Computed values

Calculations on AlCuSSe (No. 1) (P1 order with 58% unlike pairs) with AM05 (remark: doubtful: it includes the strain energy of another functional's geometry) yield an E − E(I212121 ordering) of -0.320 meV per atom.
With r2SCAN, we obtain for U2Ti (P6/mmm) (remark: without LO-TO splitting) a highest phonon wavenumber at q = 0 (without LO–TO splitting) of 232 cm⁻¹.
Calculations on CrInO₂ (No. 12) (-1.5% biaxial strain in the (010) plane) with r2SCAN yield a net spin moment of 0.00 Bohr magnetons per atom.
With r2SCAN, we obtain for Cu₂BeSiSe₄ (No. 25) an E − E(I4̄2m ordering) of 36.55 meV per atom.